First-principles data

We ran RPBE on interstitial F at the coincidence interface of Si-terminated CoSi2(111) with N-terminated wurtzite AlN(000-1) (solute coverage 1 atom per 1.10 nm², 9:13 coincidence cell, 13.9° rotation, AlN strained 0.7% and 0.7%) (remark: the same calculation in r2SCAN missed its lab check; an idealized interface, with no sites tried inside the AlN; a lower, rearranged form isn't counted; a lower, rearranged form on a fracture surface isn't counted; the conductor would break within itself first; includes a transfer of charge that parted faces wouldn't have) and found that its change in ideal work of separation per segregant atom, Rice-Wang thermodynamic model, segregant on the AlN fracture surface (negative if embrittling) is -0.26 eV.
We ran RPBE on Ta at the Σ7 (321)[-111] symmetric tilt grain boundary in bcc Mo (one solute atom per 0.93 nm²) (remark: only its sign in r2SCAN was checked against measurements) and found that its Rice-Wang embrittlement energy per solute atom, signed negative for embrittlers and positive for cohesion enhancers, solute not redistributed after cleavage is 0.23 eV.
When Sn at the Cu(111)/α-Al2O3(0001) coincidence interface with Al-terminated α-Al2O3 (solute coverage 1 atom per 0.72 nm², 13:4 coincidence cell, 13.9° rotation, Al2O3 strained -4.2% and -4.2%) is calculated with DFT-PBEsol (remark: the same calculation in r2SCAN missed its lab check; an idealized interface, with no sites tried inside the Al2O3; the cell's two interfaces act on each other across the thin layer; the fracture surfaces are metastable), the solute-induced change in the work of separation per solute atom in the Rice-Wang model, solute on the Cu side after fracture (negative = embrittling) is -0.99 eV.
We ran DFT (r2SCAN) on sigma-5 (310)[001] symmetric tilt grain boundary in fcc Rh with P impurity (one segregated atom for every 0.91 nm² of boundary) (remark: only its sign was checked against measurements) and found that its Rice-Wang strengthening energy per solute atom (positive = strengthening, negative = embrittling), solute in its most stable site on either fracture surface is -0.81 eV and its change in ideal work of separation per area, solute in its most stable free-surface site on either side is -0.14 J/m^2.
We ran DFT-PBEsol on N at the Σ5 (001) twist grain boundary in fcc Cu (one segregated atom for every 0.64 nm² of boundary) (remark: only its sign in r2SCAN was checked against measurements) and found that its Rice-Wang strengthening energy per solute atom (positive = strengthening, negative = embrittling), solute in its most stable site on either fracture surface is -1.00 eV.
We ran RPBE on Ti substituting for Si at the (211) twin boundary in C11b WSi2 (one solute atom per 0.85 nm²) (remark: not checked against measurements) and found that its Rice-Wang embrittlement energy per solute atom, signed negative for embrittlers and positive for cohesion enhancers, solute not redistributed after cleavage is 1.28 eV.
We ran DFT (r2SCAN) on Zr at the Cu(111)/TaN(0001) coincidence interface with N-terminated WC-type TaN (solute coverage 1 atom per 0.66 nm², 4:3 coincidence cell, 30° rotation, TaN strained -0.6% and -0.6%) (remark: this method missed its lab check; an idealized interface, with no sites tried inside the TaN; the two sides sheared, so it depends on the coverage; the fracture surfaces are metastable) and found that its solute-induced change in the work of separation per solute atom in the Rice-Wang model, solute on the Cu side after fracture (negative = embrittling) is 2.70 eV and its change in ideal work of separation per area, solute remaining on the Cu surface is 0.65 J/m^2.
When P substituting for Si at the coincidence interface of tetragonal MoSi2(110) with Si-terminated 3C-SiC(111) (solute coverage 1 atom per 0.71 nm², 4:9 coincidence cell, 0.1° rotation, SiC strained -2% and -2.3%) is calculated with DFT (r2SCAN) (remark: this method missed its lab check; an idealized interface, with no sites tried inside the SiC; includes a transfer of charge that parted faces wouldn't have), the change in ideal work of separation per segregant atom, Rice-Wang thermodynamic model, segregant on the SiC fracture surface (negative if embrittling) is -0.74 eV and the change in work of separation per unit area, solute on the SiC fracture surface is -0.17 J/m^2.
When sulfur at the coincidence-lattice interface of copper (111) with the oxygen-terminated (0001) face of α-quartz SiO2 (solute coverage 1 atom per 0.66 nm², 4:1 coincidence cell, 0° rotation, SiO2 strained 2.8% and 2.8%) is calculated with RPBE (remark: the same calculation in r2SCAN missed its lab check; an idealized interface, with no sites tried inside the SiO2; the conductor would break within itself first; the bare oxygen-rich face may have a lower form), the solute-induced change in the work of separation per solute atom in the Rice-Wang model, solute on the Cu side after fracture (negative = embrittling) is -1.58 eV.
We ran RPBE on Si-site C at the (111) twin boundary in NiSi (MnP structure type) (one segregated atom for every 1.14 nm² of boundary) (remark: not checked against measurements; the cut leaves faces that lie above the crystal's plain ones) and found that its Rice-Wang strengthening energy per solute atom (positive = strengthening, negative = embrittling), solute in its most stable site on either fracture surface is -0.71 eV.
When C substituting for Si at the Σ5 (310)[001] symmetric tilt grain boundary in fluorite NiSi2 (one solute atom per 0.92 nm²) is calculated with RPBE (remark: not checked against measurements; the fracture surfaces are metastable; a lower, rearranged form isn't counted; the cut leaves faces that lie above the crystal's plain ones), the Rice-Wang strengthening energy per solute atom (positive = strengthening, negative = embrittling), solute in its most stable site on either fracture surface is -0.33 eV.
When N at the Mo(110)/TaN(0001) coincidence interface with Ta-terminated WC-type TaN (solute coverage 1 atom per 1.05 nm², 15:14 coincidence cell, 0.4° rotation, TaN strained 1.4% and -0.7%) is calculated with DFT (r2SCAN) (remark: this method missed its lab check; an idealized interface, with no sites tried inside the TaN; the host has moments that may be an artifact), the solute-induced change in the work of separation per solute atom in the Rice-Wang model, solute on the Mo side after fracture (negative = embrittling) is -0.12 eV and the change in ideal work of separation per area, solute remaining on the Mo surface is -0.02 J/m^2.
When thorium at the coherent Ir(111)//Ru(0001) interphase boundary (solute coverage 1 atom per 0.77 nm², 1:1 coincidence cell, 0° rotation, Ru strained 0.5% and 0.5%) is calculated with DFT-PBEsol (remark: the same calculation in r2SCAN missed its lab check; an idealized interface, with no sites tried inside the Ru; the conductor would break within itself first), the solute-induced change in the work of separation per solute atom in the Rice-Wang model, solute on the Ir side after fracture (negative = embrittling) is -4.20 eV.
We ran RPBE on Al at the Ru/TiN coincidence phase boundary, (0001) plane of Ru against the N-terminated (111) plane of TiN (solute coverage 1 atom per 1.01 nm², 16:13 coincidence cell, 13.9° rotation, TiN strained 0.3% and 0.3%) (remark: the same calculation in r2SCAN missed its lab check; an idealized interface, with no sites tried inside the TiN) and found that its change in ideal work of separation per segregant atom, Rice-Wang thermodynamic model, segregant on the TiN fracture surface (negative if embrittling) is -0.13 eV.
When N at the Σ7 (321)[-111] symmetric tilt grain boundary in fcc Ir (one solute atom per 0.83 nm²) is calculated with RPBE (remark: only its sign in r2SCAN was checked against measurements), the Rice-Wang embrittlement energy per solute atom, signed negative for embrittlers and positive for cohesion enhancers, solute not redistributed after cleavage is -2.21 eV.
When the B interstitial at the (211) twin boundary of C11b-type MoSi2 (one segregated atom for every 0.85 nm² of boundary) is calculated with DFT-PBEsol (remark: not checked against measurements), the Rice-Wang embrittlement energy per solute atom, signed negative for embrittlers and positive for cohesion enhancers, solute not redistributed after cleavage is -0.19 eV.